| Formula | Space group | System | Theory | Remark | Result |
|---|---|---|---|---|---|
| Ga$_{2}$SnS$_{3}$ | P3m1 | - | r2SCAN+rVV10 | - | calculated Kane energy at the minimum direct band gap 2.00 eV |
| CuSbTeSe | P2$_{1}$/m | - | r2SCAN | - | calculated Kane energy at the minimum direct band gap 0.14 eV |
| Al$_{5}$Nb$_{3}$O$_{12}$ | P-3c1 | gap: HSE06, wavelength: 589, thickness: 500 | r2SCAN | - | calculated Kane energy at the minimum direct band gap 0.52 eV |
| Na$_{2}$N$_{2}$O$_{3}$ | P-1 | gap: HSE06, wavelength: 589, thickness: 500 | r2SCAN+rVV10 | - | calculated Kane energy at the minimum direct band gap 0.18 eV |
| KInBr$_{2}$ | P2$_{1}$/m | gap: HSE06, wavelength: 589, thickness: 500 | r2SCAN+rVV10 | - | calculated Kane energy at the minimum direct band gap 6.46 eV |
| Mo$_{2}$O$_{5}$Cl$_{2}$ | Cmc2$_{1}$ | - | r2SCAN | - | calculated Kane energy at the minimum direct band gap 0.00 eV |
| Be$_{2}$In$_{2}$Si$_{2}$O$_{7}$ | Pc | - | r2SCAN | - | calculated Kane energy at the minimum direct band gap 1.57 eV |
| BaPrAuS$_{3}$ | Cmcm | - | r2SCAN+rVV10 | 4f levels left out | calculated Kane energy at the minimum direct band gap 0.77 eV |
| pyrochlore Cd$_{2}$Nb$_{2}$O$_{7}$ | - | gap: HSE06, wavelength: 589, thickness: 500 | r2SCAN | - | calculated Kane energy at the minimum direct band gap 3.16 eV |
| Cs$_{4}$Cd$_{3}$Te$_{7}$ | Cm | - | r2SCAN+rVV10 | - | calculated Kane energy at the minimum direct band gap 0.35 eV |
| Cs$_{11}$BaYZr$_{5}$As$_{12}$ | P1 | - | r2SCAN | - | calculated Kane energy at the minimum direct band gap 0.04 eV |
| KUS3 | Pnma | - | r2SCAN | - | calculated Kane energy at the minimum direct band gap 0.00 eV |
| InAlTe$_{2}$ICl | P3m1 | - | r2SCAN+rVV10 | - | calculated Kane energy at the minimum direct band gap 1.02 eV |
| CaHg(O2)2 | P21/c | - | r2SCAN | - | calculated Kane energy at the minimum direct band gap 0.03 eV |
| Li$_{2}$NbVS$_{4}$ | Pmma | - | r2SCAN+rVV10 | - | calculated Kane energy at the minimum direct band gap 0.00 eV |
| ScPSe$_{4}$ | P2$_{1}$ | - | r2SCAN | - | calculated Kane energy at the minimum direct band gap 0.06 eV |
| Tl4CdNb2O8 | P-4 | - | r2SCAN | - | calculated Kane energy at the minimum direct band gap 1.43 eV |
| LaBiTc$_{2}$O$_{10}$ | P1 | - | r2SCAN | - | calculated Kane energy at the minimum direct band gap 0.17 eV |
| LiMgAuAl$_{2}$O$_{5}$ | P2$_{1}$/m | - | r2SCAN | - | calculated Kane energy at the minimum direct band gap 0.04 eV |
| rock-salt MgSe | Fm-3m | - | r2SCAN | - | calculated Kane energy at the minimum direct band gap 16.83 eV |
| 2H-CuFeO2 | P63/mmc | - | r2SCAN+U | - | calculated Kane energy at the minimum direct band gap 0.06 eV; calculated absorption onset relative to the band gap 0.10 eV; birefringence at 589 nm 0.363; optical constant n at 589 nm 2.78 |
| SrV$_{10}$O$_{15}$ | Cmce | - | r2SCAN+U | - | calculated Kane energy at the minimum direct band gap 0.00 eV; calculated absorption onset relative to the band gap 0.05 eV; birefringence at 589 nm 0.415; optical constant n at 589 nm 2.07 |
| Hg$_{2}$MoO$_{4}$ | Pc | - | r2SCAN | - | calculated Kane energy at the minimum direct band gap 0.10 eV |
| Li$_{2}$ZnIn$_{4}$Se$_{4}$S$_{2}$ | P-3m1 | - | r2SCAN | - | calculated Kane energy at the minimum direct band gap 2.62 eV |
| Fe$_{5}$O$_{6}$ | P-1 | - | r2SCAN+U | - | calculated Kane energy at the minimum direct band gap 0.01 eV; calculated absorption onset relative to the band gap 0.15 eV; birefringence at 589 nm 0.102; optical constant n at 589 nm 2.64 |
| Ti$_{3}$O$_{3}$N$_{2}$ | Cmcm | - | r2SCAN | - | calculated Kane energy at the minimum direct band gap 1.08 eV |
| TiTaV2O5N | P1 | - | r2SCAN+U | - | calculated Kane energy at the minimum direct band gap 0.09 eV; calculated absorption onset relative to the band gap 0.13 eV; birefringence at 589 nm 0.987; optical constant n at 589 nm 1.26 |
| LaSbS$_{4}$ | I4$_{1}$/a | - | r2SCAN | - | calculated Kane energy at the minimum direct band gap 0.00 eV |
| Zn$_{4}$Ga$_{2}$Te$_{5}$ | I4$_{1}$/amd | gap: HSE06, wavelength: 918, thickness: 500 | r2SCAN+rVV10 | - | calculated Kane energy at the minimum direct band gap 1.40 eV |
| Ga$_{2}$As$_{2}$HBr | P3m1 | - | r2SCAN | - | calculated Kane energy at the minimum direct band gap 4.02 eV |
| Mg$_{2}$SnS$_{2}$Cl$_{4}$ | P-3m1 | - | r2SCAN+rVV10 | - | calculated Kane energy at the minimum direct band gap 0.00 eV |
| VWO4 | P-1 | gap: HSE06, wavelength: 589, thickness: 500 | r2SCAN+U | - | calculated Kane energy at the minimum direct band gap 0.00 eV |